First-principles data

An indium-for-aluminum substitution in alpha-alumina was studied in DD-RSH-CAM (remark: the host's gap may be too wide), where its transition level above valence band (0/-2) equals 8.83 eV and its transition level below conduction band (0/-2) equals 1.15 eV.
Within HSE06, a Si vacancy with added 2 H near the interface of SiO2 on Si(001) (model 3) (at a depth of 3.4 Å in the Si from interface 1) (remark: one site in one model; this method missed its lab check) is found to have an isotropic Si-29 hyperfine coupling of the atom with the most spin (charge state -1) of -556.3 MHz.
An O atom (bonded to 2 Al at 1.74 to 1.79 Å and 1 Ga at 1.92 Å; 0.6 Å into the amorphous Al2O3 from the interface) in a stack of Al2O3 on cation-terminated In0.5Ga0.5As(001) was studied in r2SCAN ΔSCF on HSE06 geometries (remark: atoms' shifts narrowly missed their lab check; one small model of the interface; the alloy is an ordered stand-in), where its core-level O 1s binding-energy shift (relative to the mean line inside the amorphous Al2O3) equals 0.07 eV.
Within rev-vdW-DF2, SiH$_2$CH$_3$* decomposition to CH$_3$* + SiH$_2$* on an Ni-terminated δ-Ni$_2$Si(100) slab with axes labelled so that b < a < c (remark: this method missed its lab check) is found to have an activation barrier from the adsorbed reactant of 1.04 eV.
Within PBEsol, the Σ41 (910)[001] symmetric tilt grain boundary in bcc Nb (remark: the same calculation in r2SCAN missed its lab check; may depend on the cell's size) is found to have a grain boundary energy of 0.742 J/m².
The reaction OH* + Hthd → thd* + H2O (Hthd = 2,2,6,6-tetramethyl-3,5-heptanedione (enol)) on amorphous HfO$_2$ with 6.7 OH per 100 Å² of surface (A = 2.39 nm² per cell) was studied in HSE06-D3(BJ)//r2SCAN+rVV10 (remark: not checked against measurements; one patch of a glass that a learned potential made; other bonds change too), where its reaction energy (from the separated reactants to the separated products) equals -0.76 eV and its desorption energy of the gaseous product equals 0.88 eV.
Within LDA, a 5-layer stack of MoS2 in AbA BaB CbC BcB CbC stacking (stacking listed bottom to top, anions in uppercase) (remark: not checked against measurements) is found to have a spacing between the facing atomic planes of layers 1 and 2 (from the bottom) of 2.924 Å, a spacing between the facing atomic planes of layers 2 and 3 (from the bottom) of 2.896 Å, a spacing between the facing atomic planes of layers 3 and 4 (from the bottom) of 2.928 Å and a spacing between the facing atomic planes of layers 4 and 5 (from the bottom) of 2.925 Å.
Within r2SCAN, an O atom (bonded to 3 In and 1 Ga; 3.00 Å from the defect) at an O vacancy holding two H (charge +2; as one H on metal and a hydroxyl; the missing O was bonded to 1 In and 2 Ga; nearest metals In at 2.0 Å, Ga at 2.2 Å, Ga at 2.2 Å, Ga at 3.2 Å and In at 3.3 Å) in amorphous indium-gallium oxide (1:1 In:Ga) (remark: such values missed their lab check; a learned potential made the glass; the structure isn't a minimum in HSE06) is found to have a quadrupole coupling C_Q of ¹⁷O of 3.02 MHz and a field-gradient asymmetry η of 0.38.
Within ωB97M-V//ωB97X-D3(BJ), gaseous Ni(OH)⁻ (anion of: hydroxonickel) (remark: a ground state's spin is unsure) is found to have a ground-state spin multiplicity of 3.
The reaction Si-O + HF → Si-F + H-O of one molecule with one Si-O bond in amorphous SiO2 of low density (at one 1.62 Å bond picked for a low transition state, with the attacked Si bonded to 4 O, and the leaving O to 2 Si at an angle of 129° to the bond) was studied in PBE0-D3(BJ) on r2SCAN+rVV10 geometries (remark: not checked against measurements; the glass is a bond-switching model), where its energy of the molecule beside the bond before it reacts (relative to the free gas and the empty glass) equals -0.32 eV.
Within r2SCAN, carbon on a nitrogen site at a coherent twin boundary (CTB) on (111) in boron nitride [F-43m, no. 216] (rotational twin, charge state -1) (remark: not checked against measurements) is found to have a segregation energy (on the site nearest the fault plane, negative if bound, from the side of the polar fault on which the guest's energy is lower) of 0.046 eV and a segregation energy (on the lowest site near the fault, negative if bound, from the side of the polar fault on which the guest's energy is lower) of -0.024 eV.
the reaction Ru(dmbd)* → Ru(CH3C(CH)C(CH2)CH3)* + H* on Ru(10-15) (dmbd: 2,3-dimethylbutadiene) was studied in RPBE//rev-vdW-DF2, where its activation barrier from the adsorbed reactant equals 0.78 eV.
N on O's site in amorphous In-Ga-Zn oxide (In:Ga:Zn = 3:1:1) (at an O site originally bonded to Zn at 2.07 Å, In at 2.12 Å, In at 2.16 Å, In at 2.22 Å) was studied in DD-PBE0 (remark: a learned potential made the glass; not checked against measurements, and a related check on crystals missed; one site in one model), where its transition level below conduction band (+1/-1) equals 1.17 eV and its transition level above valence band (+1/-1) equals 1.94 eV.
Within r2SCAN, an O atom (bonded to 1 In and 3 Zn; 3.32 Å from the defect) at an O vacancy (charge +2; the missing O was bonded to 4 Zn; nearest metals Zn at 2.2 Å, Zn at 2.3 Å, Zn at 2.5 Å, Zn at 2.6 Å and Zn at 2.7 Å) in amorphous multicomponent oxide with In, Ga and Zn cations in a mole ratio of 1:3:6 (remark: such values missed their lab check; a learned potential made the glass) is found to have a quadrupole coupling C_Q of ¹⁷O of 2.27 MHz and a field-gradient asymmetry η of 0.47.
An O atom (bonded to 2 In, 1 Ga and 1 Zn at 1.88 to 2.35 Å) in amorphous multicomponent oxide with In, Ga and Zn cations in a mole ratio of 2:2:1 (defect-free, melt-quenched sample 2) was studied in r2SCAN with semicore states (remark: such values missed their lab check; a learned potential made the glass), where its quadrupole coupling C_Q of ¹⁷O equals 2.82 MHz.
an isolated pair of neutral He and Ne atoms (lowest electronic state found, spin-unrestricted) was studied in scalar-relativistic r2SCAN, where its expectation value of S² (2 Å apart) equals 0.00, its expectation value of S² (2.2 Å apart) equals 0.00 and its expectation value of S² (2.4 Å apart) equals 0.00.
Within r2SCAN molecular dynamics, one impact of a neutral 15 eV Ar atom on F-terminated Si(100)-(2×1) (one F per dimer atom) (incident along the normal, aimed at a point 0.1 Å from the highest atom, which is F, on a line that passes 0.11 Å from F 1.5 Å above the top and 0.60 Å from Si at the top, slab at 0 K) (remark: not checked against measurements; one trajectory, not a mean) is found to have a number of the slab's bonds left broken (between the atoms that remain, after relaxing) of 1 and a number of new bonds in the slab (between the atoms that remain, after relaxing) of 1.
Within r2SCAN on r2SCAN+rVV10 geometries, one HCl molecule in organosilicate glass (SiCOH) with one methyl group to each Si (modelled as Si22C22O33H66) (remark: not checked against measurements; the glass is a bond-switching model; in some cells a lower path may be missing, or the top is approximate, as no saddle converged, or one of the path's saddles is unconfirmed, so the barrier may be too low) is found to have a barrier to permeation (highest point of the easiest path through the glass, relative to the free gas, median over 5 cells) of 0.26 eV and a barrier to diffusion (highest point of the easiest path through the glass, relative to the lowest site, median over 5 cells) of 0.52 eV.
Hf(NMe2)4 adsorbed on amorphous InGaZnO4 with 6.9 OH per nm² (0.86 intact molecules per nm²) was studied in r2SCAN+rVV10 (remark: not checked against measurements; one small patch, and a learned potential made the glass; the surface is metastable, as it has a lower form), where its adsorption energy (negative if bound) equals -2.72 eV.
The ligand transfer F* + SiHCl(CH3)2 → Cl* + SiHF(CH3)2, which hands Cl to the added Hf atom (originally bonded to 6 F) on HfF$_4$(100) carrying one additional HfF$_4$ formula unit (surface area of 1.52 nm² per cell) was studied in RPBE//r2SCAN+rVV10 (remark: r2SCAN+rVV10 missed its lab check on barriers), where its activation barrier (from the adsorbed state) equals 0.74 eV, its transition-state energy (relative to the separated reactants) equals 0.76 eV, its reverse barrier (from the adsorbed products) equals 0.83 eV and its overall barrier (largest rise from any state to a later one, desorption included) equals 0.76 eV.
Within r2SCAN+rVV10, PH$_3$(ads) on β-Si$_3$N$_4$(0001), surface termination 6.0 NH$_2$/nm² + 6.0 NH/nm² (0.67 intact molecules per nm²) is found to have a deformation energy of the surface of 0.01 eV, a deformation energy of the adsorbate of 0.00 eV, an interaction energy of the deformed adsorbate and surface of -0.26 eV, a nonlocal dispersion term of the adsorption energy of -0.14 eV, a zero-point energy change on adsorption of 0.04 eV and a highest harmonic wavenumber of the adsorbate of 2419 cm-1.
Within r2SCAN on r2SCAN+rVV10 geometries, an F atom (in F4Mo; bonded to Mo; one of 2 alike) of reacted MoF6 (split into F4Mo (on Si and Ti) and 2 × F (on Ti)) on pristine C54 TiSi$_2$(001) (areal coverage of 0.64 per square nanometer) (remark: the thin slab distorts; the surface is metastable, as it has a lower form; other products may be lower) is found to have a Bader charge of F (ground state) of -0.63 e, a Bader charge of F (with the core hole, counting its charge) of 0.00 e and an adsorbate's gain of Bader electrons with the core hole (which overstates the charge transfer) of 0.78.
Within r2SCAN+rVV10//rev-vdW-DF2, the CO adlayer on the Si-terminated CoSi$_2$(111) surface (in-plane cell area 1.12 nm²) (remark: not checked against measurements; at best metastable in rev-vdW-DF2; a forced packing, past saturation) is found to have a mean adsorption energy per adsorbate (negative if bound) (13.5 per nm²) of -0.73 eV.
Within HSE06 (partly with r2SCAN force constants) + T-matrix and Boltzmann transport, a hydrogen-for-nitrogen substitution in wurtzite aluminum nitride [P6$_3$mc, no. 186] (uncharged, H shifted off its lattice site, akin to an interstitial next to a vacancy, 1E20 defects per cm³, mean over directions) (remark: the same calculation in r2SCAN missed its lab check) is found to have a lattice thermal conductivity at 200 K of 187 W/(m K), a lattice thermal conductivity at 400 K of 106 W/(m K) and a lattice thermal conductivity at 600 K of 77.1 W/(m K).